With AM05, we obtain for Ag2SnSTe2 (Cmc21) a calculated bandgap energy of 0.0 eV.
Calculations on La2InGe (Amm2) with GGA-PBEsol yield a Voigt-Reuss-Hill Poisson ratio ν_VRH of 0.296, a speed of sound (longitudinal, polycrystalline) of 3.745 km/s, a v_t (polycrystal) of 2.014 km/s and a θ_D^el of 218.7 K.
With LDA, we obtain for vanadium (V) (Im-3m) (-0.75% uniaxial strain parallel to [111]) a ρλ along the c-axis of 3.436 10⁻¹⁶ Ω m².
With HSE, we obtain for CoNiCu2 (I-4m2) (remark: doubtful: the cells may be in different spin or electronic states, so their differences needn't come from the stated change; without LO-TO splitting) a highest phonon wavenumber at q = 0 (without LO–TO splitting) of 242 cm⁻¹.